Computed values

formula & symmetry & functional & theoretical direct band gap [eV] \\
\hline
HgPb3S3Se & R3m, rhombohedral & GGA-PBEsol & 0.492 \\
InGa2Al2P5 & C2221 & optPBE-vdW & 1.659 \\